Relaxed structures from a DFT study of a Si vacancy near the interface of SiO2 on the polar faces of 4H-SiC (model 3)

They can include metastable forms and reference structures, such as a clean host or a free molecule. Learned potentials proposed many of the starting structures, and made any amorphous part.

A periodic cell (C91H8O62Si118, charge +2), relaxed in HSE06:
279
Lattice="11.0972 0 0 -0.4268 11.089 0 -0.2774 0.1456 26.3739" pbc="T T T"
C 4.115 4.495 0.61
C 3.269 7.488 0.599
C 8.03 0.79 0.685
C 5.027 1.53 0.716
C 10.127 3.016 0.746
C 7.135 3.771 0.68
C 5.502 9.648 0.692
C 0.036 0.058 0.766
C 1.954 2.185 0.763
C 1.15 5.224 0.761
C 9.293 5.974 0.805
C 6.307 6.714 0.776
C 0.331 8.178 0.809
C 8.509 8.98 0.829
C 2.41 10.417 0.85
Si 3.711 2.754 1.245
Si 9.769 1.267 1.285
Si 6.736 2.033 1.314
Si 0.724 3.501 1.35
Si 8.846 4.248 1.327
Si 5.844 4.984 1.304
Si 2.863 5.743 1.27
Si 5.006 7.945 1.31
Si 4.185 10.889 1.293
Si -0.108 6.461 1.377
Si 8.025 7.209 1.361
Si 2.028 8.664 1.384
Si 10.226 9.451 1.419
Si 7.172 10.185 1.374
Si 1.623 0.548 1.637
C 9.728 1.281 3.215
C 6.727 2.028 3.21
C 3.721 2.767 3.179
C 0.746 3.504 3.246
C 8.854 4.242 3.227
C 5.857 4.985 3.202
C 2.884 5.736 3.189
C 8.015 7.222 3.247
C 5.007 7.948 3.212
C 4.168 10.894 3.213
C -0.098 6.465 3.266
C 2.04 8.673 3.276
C 10.176 9.432 3.301
C 7.165 10.168 3.252
C 1.614 0.549 3.43
Si 8.438 2.515 3.839
Si 5.436 3.261 3.82
Si 2.459 4.008 3.831
Si 7.575 5.481 3.836
Si 4.583 6.222 3.832
Si 6.3 0.304 3.851
Si 3.345 1.054 3.891
Si 0.31 1.798 3.913
Si 10.565 4.742 3.862
Si 1.611 6.951 3.873
Si 9.726 7.703 3.884
Si 6.721 8.439 3.852
Si 3.743 9.177 3.867
Si 8.877 10.658 3.877
Si 0.768 9.892 3.953
C 8.438 2.519 5.746
C 5.444 3.264 5.73
C 2.465 4.009 5.744
C 7.581 5.484 5.738
C 4.589 6.227 5.738
C 6.301 0.302 5.754
C 3.331 1.053 5.786
C 0.322 1.794 5.802
C 10.576 4.747 5.765
C 1.615 6.961 5.774
C 9.725 7.704 5.782
C 6.723 8.438 5.753
C 3.742 9.184 5.77
C 0.764 9.911 5.835
C 8.869 10.654 5.778
Si 6.724 2.029 6.349
Si 8.865 4.252 6.347
Si 5.871 4.995 6.339
Si 1.615 0.562 6.408
Si 9.713 1.29 6.381
Si 3.744 2.781 6.367
Si 0.761 3.522 6.379
Si 2.89 5.731 6.37
Si -0.089 6.473 6.384
Si 8.011 7.21 6.36
Si 5.017 7.948 6.37
Si 2.046 8.68 6.412
Si 10.146 9.424 6.413
Si 7.156 10.158 6.373
Si 4.173 10.903 6.389
C 6.723 2.027 8.245
C 8.876 4.259 8.24
C 5.873 5.001 8.232
C 1.611 0.567 8.325
C 9.718 1.286 8.269
C 3.736 2.783 8.263
C 0.764 3.52 8.287
C 2.887 5.734 8.274
C -0.079 6.483 8.29
C 8.022 7.217 8.252
C 5.015 7.95 8.271
C 2.043 8.688 8.315
C 10.151 9.432 8.316
C 7.158 10.154 8.275
C 4.163 10.905 8.286
Si 7.158 3.764 8.818
Si 10.993 0.069 8.933
Si 8.012 0.794 8.867
Si 5.006 1.548 8.877
Si 2.046 2.296 8.915
Si 10.141 3.009 8.852
Si 4.169 4.503 8.863
Si 1.189 5.244 8.901
Si 9.304 5.993 8.864
Si 6.317 6.731 8.855
Si 3.316 7.449 8.917
Si 0.338 8.208 8.94
Si 8.446 8.929 8.915
Si 5.445 9.676 8.895
Si 2.463 10.413 8.934
C 10.14 2.998 10.749
C 7.167 3.767 10.687
C 6.333 6.745 10.738
C 8.011 0.79 10.759
C 4.991 1.559 10.777
C 4.178 4.508 10.75
C 1.192 5.232 10.844
C 9.328 5.997 10.756
C 3.312 7.436 10.836
C 8.46 8.925 10.838
C 5.438 9.683 10.796
C -0.109 0.083 10.866
C 2.05 2.314 10.876
C 0.348 8.219 10.868
C 2.453 10.419 10.855
Si 6.725 2.044 11.281
Si 0.714 3.512 11.318
Si 8.871 4.267 11.272
Si 5.9 5.015 11.273
Si 9.674 1.304 11.436
Si 2.923 5.694 11.446
Si -0.076 6.489 11.429
Si 8.036 7.18 11.42
Si 5.036 7.943 11.383
Si 7.158 10.158 11.392
Si 4.166 10.927 11.427
Si 1.606 0.579 11.453
Si 3.788 2.835 11.458
Si 2.065 8.685 11.497
Si 10.153 9.443 11.501
C 6.719 2.029 13.099
C 8.903 4.267 13.097
C 5.916 5.035 13.089
O 0.426 3.453 13.177
C -0.014 6.448 13.34
C 5.05 7.929 13.262
C 7.151 10.148 13.275
C 4.162 10.971 13.338
C 1.604 0.667 13.37
C 9.629 1.343 13.436
C 2.981 5.568 13.391
C 8.061 7.136 13.355
C 2.109 8.669 13.441
C 3.81 2.97 13.455
C 10.173 9.465 13.464
Si 6.329 0.372 13.8
Si 10.467 4.791 13.814
Si 4.717 6.183 13.844
Si 6.768 8.384 13.841
Si 0.242 1.842 13.889
Si 8.269 2.695 13.87
Si 5.705 3.378 13.873
Si 7.567 5.315 13.86
Si 3.342 1.168 13.989
C 2.94 4.135 13.998
Si 9.754 7.679 13.999
Si 3.866 9.196 13.986
Si 0.827 9.955 14.026
Si 8.789 10.663 14.015
Si 1.694 6.889 14.06
O 2.253 3.944 14.994
C 7.198 3.799 15.099
O 6.496 0.6 15.409
O 10.321 4.757 15.427
O 4.914 5.961 15.45
H 9.764 7.62 15.479
O 6.738 8.28 15.461
O 3.272 0.985 15.617
O 4.251 9.163 15.611
O 1.67 6.998 15.701
O 1.05 10.109 15.658
O 8.512 10.722 15.656
H 7.172 3.793 16.183
Si 0.293 2.162 16.303
Si 5.584 8.751 16.497
Si 7.14 11.121 16.479
Si 2.304 0.092 16.556
Si 10.492 4.743 17.044
O 1.147 1.137 17.128
Si 4.791 6.034 17.059
Si 1.847 6.487 17.238
O 10.55 3.105 17.262
O 6.33 9.96 17.274
O 7.976 1.206 17.481
O 0.825 5.27 17.478
O 3.272 5.821 17.475
O 5.267 7.525 17.49
O 5.588 4.841 17.771
O 2.651 10.618 17.813
O 9.417 5.554 17.906
O 1.658 7.604 18.379
Si 7.635 1.661 18.985
O 7.055 3.165 19.014
Si 5.719 4.061 19.191
Si 9.574 6.22 19.422
Si 2.554 10.501 19.435
O 10.439 7.597 19.459
O 4.461 3.105 19.554
O 6.56 0.658 19.664
Si 0.865 8.114 19.715
O 9.025 1.605 19.803
O 1.156 9.72 19.756
O 8.086 6.572 19.89
O 3.827 9.593 19.856
O 3.008 0.907 20.068
O 10.334 5.079 20.294
O 5.907 5.17 20.343
O 5.84 7.823 20.487
Si 3.833 2.156 20.731
Si 6.726 6.501 20.762
Si 4.76 8.912 21.006
O 1.331 7.565 21.166
Si 6.282 0.576 21.274
Si 9.059 1.66 21.418
O 5.018 1.51 21.618
O 2.938 3.059 21.712
O 5.577 10.133 21.699
Si 10.349 4.465 21.803
O 9.431 3.148 21.871
O 10.118 0.615 22.021
O 7.593 1.216 21.968
O 3.769 8.156 22.014
O 2.819 5.7 22.093
O 7.125 6.356 22.32
Si 2.458 7.265 22.303
O 0.713 4.156 22.379
Si 2.312 4.252 22.604
O 9.647 5.562 22.732
O 8.762 9.61 23.29
Si 8.257 5.975 23.403
Si 9.503 11.037 23.475
O 2.018 7.596 23.86
O -0.125 11.036 24.14
O 2.716 4.172 24.185
O 8.646 7.248 24.293
Si 8.064 8.717 24.443
O 9.015 0.812 24.476
O 7.777 4.88 24.459
O 6.458 8.619 24.548
O 5.281 4.137 24.619
O 7.128 2.418 24.68
O 3.966 9.1 24.697
O 5.952 11.097 24.686
O 4.061 6.396 24.769
Si 3.91 4.813 25.107
Si 3.165 7.728 25.058
Si 7.584 0.985 25.204
Si 6.761 3.875 25.194
Si 5.385 9.668 25.209
Si 0.825 0.402 25.586
O 1.364 1.972 25.739
O 8.557 9.391 25.819
O 1.746 10.56 25.818
H 4.755 1.657 25.991
H 9.887 3.184 26.022
H 0.816 5.361 26.037
H 9.043 6.141 26.089
H 6.05 6.865 26.055
H 0.053 8.337 26.087

A periodic cell (C91H8O62Si118, charge +2), relaxed in HSE06:
279
Lattice="11.0972 0 0 -0.4268 11.089 0 -0.2774 0.1456 26.3739" pbc="T T T"
C 4.114 4.498 0.615
C 3.27 7.489 0.597
C 8.029 0.793 0.683
C 5.025 1.531 0.715
C 10.126 3.018 0.744
C 7.132 3.773 0.679
C 5.502 9.65 0.691
C 0.036 0.059 0.765
C 1.953 2.187 0.763
C 1.149 5.225 0.76
C 9.291 5.974 0.804
C 6.307 6.716 0.776
C 0.331 8.178 0.808
C 8.509 8.983 0.828
C 2.409 10.418 0.849
Si 3.71 2.756 1.245
Si 9.768 1.268 1.283
Si 6.735 2.034 1.312
Si 0.723 3.502 1.348
Si 8.844 4.248 1.325
Si 5.843 4.986 1.305
Si 2.862 5.745 1.27
Si 5.005 7.947 1.308
Si 4.184 10.89 1.291
Si -0.109 6.462 1.375
Si 8.024 7.21 1.358
Si 2.027 8.664 1.382
Si 10.226 9.452 1.417
Si 7.171 10.187 1.372
Si 1.622 0.549 1.635
C 9.727 1.281 3.213
C 6.725 2.028 3.208
C 3.72 2.766 3.179
C 0.744 3.503 3.245
C 8.851 4.242 3.226
C 5.855 4.984 3.203
C 2.882 5.736 3.189
C 8.013 7.222 3.246
C 5.006 7.947 3.21
C 4.166 10.894 3.212
C -0.1 6.465 3.264
C 2.038 8.672 3.275
C 10.175 9.432 3.299
C 7.163 10.168 3.251
C 1.612 0.549 3.429
Si 6.299 0.304 3.848
Si 8.436 2.514 3.836
Si 5.434 3.26 3.819
Si 2.457 4.007 3.829
Si 7.573 5.48 3.835
Si 4.581 6.221 3.83
Si 3.343 1.053 3.89
Si 0.308 1.798 3.91
Si 10.562 4.741 3.86
Si 1.609 6.95 3.871
Si 9.724 7.702 3.881
Si 6.719 8.439 3.85
Si 3.741 9.175 3.865
Si 8.876 10.657 3.874
Si 0.767 9.891 3.951
C 8.434 2.516 5.745
C 5.442 3.261 5.73
C 2.462 4.006 5.743
C 7.577 5.482 5.738
C 4.586 6.224 5.736
C 6.3 0.3 5.752
C 3.329 1.051 5.785
C 0.319 1.792 5.8
C 10.572 4.745 5.763
C 1.612 6.958 5.772
C 9.721 7.702 5.78
C 6.72 8.435 5.753
C 3.74 9.181 5.769
C 0.763 9.907 5.833
C 8.867 10.652 5.774
Si 6.722 2.025 6.348
Si 8.861 4.249 6.345
Si 5.867 4.992 6.338
Si 1.612 0.559 6.405
Si 9.709 1.287 6.378
Si 3.741 2.779 6.364
Si 0.757 3.519 6.376
Si 2.887 5.728 6.367
Si -0.093 6.471 6.381
Si 8.008 7.208 6.359
Si 5.013 7.943 6.369
Si 2.045 8.675 6.409
Si 10.143 9.422 6.409
Si 7.155 10.156 6.37
Si 4.172 10.901 6.386
C 6.719 2.022 8.246
C 8.87 4.255 8.238
C 5.866 4.996 8.234
C 1.607 0.562 8.32
C 9.713 1.282 8.266
C 3.732 2.779 8.262
C 0.758 3.517 8.285
C 2.884 5.728 8.273
C -0.084 6.481 8.287
C 8.017 7.213 8.252
C 5.01 7.94 8.272
C 2.043 8.68 8.313
C 10.148 9.43 8.312
C 7.157 10.149 8.273
C 4.163 10.901 8.284
Si 10.135 3.003 8.848
Si 7.152 3.758 8.817
Si 10.989 0.067 8.93
Si 8.009 0.789 8.869
Si 5.002 1.546 8.875
Si 2.041 2.292 8.911
Si 4.162 4.498 8.864
Si 1.185 5.242 8.896
Si 9.3 5.989 8.861
Si 6.313 6.723 8.856
Si 3.31 7.438 8.922
Si 0.335 8.208 8.934
Si 8.445 8.924 8.913
Si 5.446 9.665 8.887
Si 2.461 10.407 8.923
C 10.13 2.993 10.741
C 7.157 3.761 10.685
C 6.328 6.731 10.742
C 8.007 0.784 10.765
C 4.983 1.556 10.781
C 4.168 4.5 10.762
C 1.183 5.232 10.837
C 9.325 5.993 10.754
C 8.461 8.918 10.836
C 5.443 9.661 10.783
C 2.457 10.411 10.834
C -0.111 0.081 10.862
C 2.038 2.313 10.868
C 3.302 7.415 10.856
C 0.346 8.224 10.859
Si 6.718 2.039 11.285
Si 0.699 3.516 11.315
Si 8.862 4.261 11.263
Si 5.893 5.005 11.278
Si 1.611 0.568 11.44
Si 9.674 1.301 11.445
Si -0.078 6.498 11.417
Si 8.034 7.175 11.42
Si 5.031 7.926 11.386
Si 7.158 10.146 11.39
Si 4.175 10.906 11.396
Si 3.766 2.828 11.454
Si 2.903 5.666 11.462
Si 2.06 8.687 11.492
Si 10.153 9.445 11.502
C 6.709 2.025 13.106
O 0.431 3.499 13.117
C 8.884 4.262 13.086
C 5.895 5.016 13.097
C 1.624 0.653 13.338
C -0.018 6.474 13.324
C 5.032 7.894 13.266
C 7.155 10.132 13.27
C 4.193 10.935 13.281
C 8.056 7.128 13.356
C 2.107 8.679 13.432
C 9.641 1.348 13.451
C 3.747 2.952 13.502
C 2.916 5.477 13.484
C 10.175 9.473 13.464
Si 6.338 0.353 13.791
Si 10.436 4.827 13.786
Si 6.76 8.369 13.846
Si 3.381 1.096 13.942
Si 0.275 1.862 13.89
Si 8.273 2.688 13.878
Si 5.71 3.371 13.903
Si 7.558 5.309 13.864
Si 4.699 6.148 13.87
Si 9.748 7.694 13.997
Si 3.867 9.184 13.976
Si 0.826 9.979 14.04
Si 8.793 10.662 14.026
C 2.882 4.054 14.066
Si 1.677 6.918 14.067
O 2.164 3.823 15.144
C 7.202 3.797 15.107
O 6.501 0.585 15.395
O 10.234 4.924 15.391
O 3.511 0.822 15.539
O 4.911 5.934 15.468
H 9.766 7.643 15.476
O 6.726 8.257 15.464
O 4.249 9.153 15.599
O 1.729 7.136 15.688
O 1.044 10.212 15.667
O 8.494 10.677 15.655
Si 0.958 2.631 15.987
H 7.196 3.797 16.192
Si 2.408 0.16 16.522
Si 5.575 8.747 16.496
Si 7.14 11.111 16.477
O 1.557 1.488 16.918
O -0.055 3.314 17.034
Si 10.531 4.853 16.994
Si 4.763 6.035 17.075
Si 1.877 6.681 17.246
O 6.319 9.954 17.272
O 3.224 5.849 17.448
O 7.955 1.206 17.474
O 0.7 5.653 17.493
O 5.241 7.527 17.493
O 5.543 4.838 17.788
O 2.62 10.637 17.831
O 9.373 5.435 17.943
O 1.794 7.783 18.407
Si 7.628 1.663 18.978
O 7.047 3.167 19.004
Si 5.724 4.072 19.21
Si 9.605 6.201 19.407
O 10.504 7.566 19.386
Si 2.535 10.534 19.452
O 4.463 3.135 19.596
O 6.553 0.665 19.667
Si 0.887 8.167 19.72
O 9.018 1.609 19.796
O 1.128 9.78 19.812
O 8.132 6.616 19.892
O 3.81 9.62 19.875
O 3.008 0.938 20.082
O 10.358 5.094 20.322
O 5.953 5.196 20.338
O 5.853 7.846 20.465
Si 6.76 6.538 20.747
Si 3.836 2.171 20.759
Si 4.76 8.922 21
O 1.335 7.591 21.168
Si 6.282 0.579 21.278
Si 9.058 1.664 21.41
O 5.023 1.514 21.637
O 2.942 3.062 21.75
O 5.578 10.136 21.704
Si 10.348 4.464 21.819
O 9.42 3.153 21.866
O 10.122 0.624 22.016
O 7.598 1.213 21.969
O 3.786 8.139 22.006
O 2.797 5.701 22.095
O 7.145 6.401 22.311
Si 2.46 7.272 22.299
O 0.704 4.14 22.406
Si 2.3 4.256 22.623
O 9.646 5.552 22.758
O 8.766 9.617 23.287
Si 8.255 5.992 23.406
Si 9.507 11.044 23.468
O 2.026 7.603 23.858
O -0.122 11.04 24.136
O 2.699 4.19 24.206
O 8.657 7.259 24.301
Si 8.07 8.727 24.442
O 9.02 0.814 24.476
O 7.74 4.909 24.458
O 6.465 8.627 24.549
O 5.265 4.117 24.625
O 7.145 2.43 24.677
O 3.971 9.103 24.695
O 5.952 11.106 24.686
O 4.07 6.398 24.773
Si 3.906 4.816 25.114
Si 3.172 7.73 25.055
Si 7.588 0.991 25.201
Si 6.752 3.879 25.192
Si 5.388 9.675 25.207
Si 0.826 0.403 25.583
O 1.365 1.973 25.739
O 8.56 9.401 25.819
O 1.745 10.561 25.817
H 4.753 1.658 25.99
H 9.885 3.185 26.021
H 0.817 5.362 26.036
H 9.042 6.142 26.088
H 6.05 6.865 26.055
H 0.052 8.337 26.085

A periodic cell (C91H8O62Si118, charge +1, net moment 1 μB), relaxed in HSE06:
279
Lattice="11.0972 0 0 -0.4268 11.089 0 -0.2774 0.1456 26.3739" pbc="T T T"
C 4.114 4.494 0.61
C 3.272 7.486 0.597
C 8.033 0.791 0.687
C 5.028 1.528 0.717
C 10.129 3.015 0.747
C 7.134 3.769 0.684
C 5.507 9.647 0.693
C 0.038 0.057 0.767
C 1.955 2.184 0.765
C 1.151 5.223 0.761
C 9.294 5.973 0.805
C 6.309 6.713 0.777
C 0.333 8.176 0.81
C 8.512 8.979 0.829
C 2.412 10.415 0.85
Si 3.712 2.753 1.249
Si 9.771 1.267 1.29
Si 6.737 2.031 1.319
Si 8.847 4.247 1.331
Si 5.843 4.983 1.308
Si 2.864 5.742 1.273
Si 5.008 7.944 1.311
Si 4.187 10.887 1.295
Si 0.725 3.5 1.353
Si -0.107 6.46 1.381
Si 8.027 7.207 1.363
Si 2.03 8.662 1.385
Si 10.229 9.449 1.422
Si 7.175 10.184 1.377
Si 1.625 0.547 1.638
C 9.73 1.279 3.216
C 6.728 2.026 3.211
C 3.722 2.765 3.179
C 0.747 3.502 3.247
C 8.855 4.241 3.228
C 5.857 4.984 3.203
C 2.885 5.735 3.189
C 8.016 7.22 3.247
C 5.008 7.946 3.211
C 4.169 10.893 3.212
C -0.097 6.464 3.266
C 2.041 8.671 3.275
C 10.178 9.431 3.301
C 7.167 10.166 3.252
C 1.615 0.548 3.43
Si 8.44 2.513 3.843
Si 5.436 3.26 3.825
Si 2.46 4.006 3.835
Si 7.575 5.479 3.841
Si 4.584 6.22 3.837
Si 6.302 0.302 3.854
Si 3.346 1.053 3.895
Si 0.312 1.797 3.917
Si 10.565 4.741 3.868
Si 1.612 6.949 3.878
Si 9.727 7.7 3.889
Si 6.723 8.437 3.855
Si 3.744 9.174 3.869
Si 8.879 10.656 3.882
Si 0.769 9.891 3.956
C 8.439 2.517 5.745
C 5.444 3.262 5.73
C 2.465 4.007 5.744
C 7.581 5.482 5.74
C 4.589 6.225 5.739
C 6.302 0.3 5.752
C 3.331 1.052 5.785
C 0.323 1.793 5.801
C 10.576 4.745 5.766
C 1.615 6.959 5.774
C 9.725 7.701 5.783
C 6.724 8.435 5.752
C 3.742 9.181 5.768
C 0.763 9.909 5.833
C 8.87 10.652 5.778
Si 5.87 4.992 6.347
Si 1.615 0.561 6.414
Si 9.714 1.289 6.387
Si 6.725 2.028 6.352
Si 3.743 2.78 6.373
Si 0.761 3.52 6.386
Si 8.866 4.249 6.356
Si 2.89 5.729 6.378
Si -0.09 6.47 6.393
Si 8.011 7.207 6.368
Si 5.018 7.946 6.375
Si 2.044 8.678 6.416
Si 10.146 9.421 6.419
Si 7.157 10.155 6.378
Si 4.173 10.9 6.39
C 6.724 2.026 8.24
C 8.876 4.256 8.242
C 5.872 4.998 8.235
C 1.61 0.565 8.321
C 9.719 1.285 8.268
C 3.736 2.781 8.263
C 0.764 3.519 8.286
C 2.887 5.734 8.277
C -0.081 6.48 8.293
C 8.021 7.213 8.256
C 5.016 7.948 8.268
C 2.039 8.687 8.31
C 10.15 9.427 8.316
C 7.157 10.15 8.273
C 4.162 10.901 8.278
Si 7.159 3.761 8.828
Si 10.992 0.065 8.937
Si 8.011 0.791 8.867
Si 5.008 1.543 8.876
Si 2.045 2.295 8.925
Si 10.145 3.007 8.865
Si 4.167 4.5 8.875
Si 1.187 5.24 8.915
Si 9.303 5.988 8.877
Si 6.315 6.727 8.864
Si 3.315 7.454 8.918
Si 8.445 8.925 8.923
Si 5.443 9.674 8.898
Si 2.462 10.41 8.934
Si 0.336 8.203 8.951
C 8.007 0.785 10.746
C 7.169 3.765 10.693
C 6.328 6.74 10.744
C 4.996 1.55 10.763
C 10.149 2.996 10.754
C 4.171 4.507 10.76
C 1.189 5.232 10.847
C 9.325 5.992 10.764
C 3.31 7.454 10.822
C 8.456 8.921 10.84
C 5.434 9.683 10.794
C 2.452 10.415 10.843
C -0.111 0.075 10.854
C 2.047 2.31 10.869
C 0.344 8.211 10.879
Si 6.724 2.038 11.283
Si 8.878 4.26 11.291
Si 5.895 5.008 11.289
Si 1.607 0.571 11.446
Si 9.669 1.296 11.433
Si 0.725 3.514 11.362
Si 2.915 5.72 11.437
Si 8.032 7.175 11.432
Si 5.032 7.945 11.389
Si 7.153 10.157 11.392
Si 4.157 10.927 11.433
Si 3.786 2.816 11.458
Si -0.08 6.478 11.454
Si 2.06 8.69 11.508
Si 10.151 9.441 11.514
C 6.721 2.021 13.096
C 8.907 4.261 13.115
C 5.909 5.026 13.102
O 0.418 3.446 13.166
C 1.593 0.657 13.329
C 5.047 7.935 13.262
C 7.136 10.145 13.267
C 4.14 10.979 13.347
C 9.621 1.321 13.389
C 2.984 5.605 13.367
C -0.025 6.427 13.367
C 8.055 7.13 13.362
C 3.808 2.975 13.451
C 2.096 8.679 13.461
C 10.166 9.462 13.474
C 2.962 4.155 13.685
Si 6.31 0.37 13.793
Si 4.71 6.185 13.85
Si 6.762 8.385 13.84
Si 0.231 1.812 13.86
Si 8.278 2.675 13.864
Si 5.702 3.359 13.892
Si 10.47 4.757 13.877
Si 7.564 5.3 13.872
Si 3.3 1.188 13.997
Si 9.748 7.672 14.013
Si 3.858 9.199 13.993
Si 8.774 10.664 14.003
Si 1.689 6.892 14.055
Si 0.816 9.991 14.055
C 7.206 3.776 15.103
O 6.447 0.588 15.404
O 0.291 2.174 15.412
O 10.328 4.718 15.49
O 4.929 5.963 15.454
H 9.75 7.62 15.492
O 6.734 8.285 15.461
O 3.182 1.081 15.629
O 4.246 9.145 15.613
O 8.455 10.703 15.636
O 1.689 6.955 15.7
O 1.003 10.224 15.684
H 7.188 3.765 16.187
Si 5.577 8.746 16.497
Si 7.101 11.119 16.465
Si 2.256 0.199 16.634
Si -0.172 1.752 16.938
Si 10.525 4.681 17.112
Si 4.816 6.031 17.059
Si 1.863 6.447 17.239
O 6.311 9.958 17.281
O 1.212 1.109 17.499
O 7.89 1.221 17.469
O 0.892 5.197 17.469
O 3.303 5.815 17.488
O 5.287 7.52 17.5
O 10.432 3.148 17.612
O 5.625 4.842 17.773
O 2.751 10.612 17.762
O 9.503 5.66 17.899
O 1.653 7.57 18.375
Si 7.611 1.657 18.983
O 7.081 3.177 19.066
Si 5.745 4.081 19.2
Si 9.61 6.283 19.412
Si 2.614 10.513 19.378
O 10.449 7.675 19.496
O 4.486 3.131 19.57
O 6.53 0.672 19.68
Si 0.895 8.142 19.701
O 1.215 9.737 19.715
O 9.014 1.532 19.781
O 3.867 9.59 19.845
O 8.114 6.603 19.89
O 3.073 0.904 20.055
O 5.925 5.205 20.342
O 10.365 5.154 20.311
O 5.883 7.858 20.5
Si 3.855 2.167 20.728
Si 6.757 6.527 20.755
Si 4.782 8.929 21.008
O 1.363 7.597 21.159
Si 6.281 0.597 21.292
Si 9.069 1.651 21.389
O 5.032 1.546 21.651
O 2.939 3.06 21.705
O 5.572 10.156 21.726
O 9.452 3.15 21.791
Si 10.361 4.476 21.782
O 10.13 0.624 22.023
O 7.609 1.225 21.971
O 3.801 8.153 22.015
O 2.826 5.705 22.087
O 7.148 6.369 22.318
Si 2.48 7.275 22.291
O 0.718 4.157 22.373
Si 2.316 4.255 22.592
O 9.649 5.519 22.767
O 8.766 9.617 23.289
Si 8.263 5.975 23.409
Si 9.509 11.043 23.472
O 2.036 7.598 23.852
O -0.12 11.036 24.14
O 2.715 4.177 24.178
O 8.667 7.254 24.289
Si 8.076 8.719 24.442
O 9.024 0.813 24.482
O 7.75 4.906 24.476
O 5.273 4.114 24.626
O 6.47 8.62 24.551
O 7.148 2.426 24.682
O 3.978 9.098 24.698
O 5.96 11.101 24.689
O 4.072 6.392 24.772
Si 3.908 4.808 25.106
Si 3.176 7.725 25.054
Si 7.592 0.989 25.207
Si 6.756 3.875 25.201
Si 5.395 9.67 25.211
Si 0.827 0.401 25.588
O 1.365 1.972 25.74
O 8.565 9.391 25.819
O 1.748 10.561 25.818
H 4.757 1.656 25.992
H 9.888 3.183 26.024
H 0.817 5.359 26.038
H 9.045 6.139 26.089
H 6.053 6.862 26.056
H 0.054 8.335 26.087
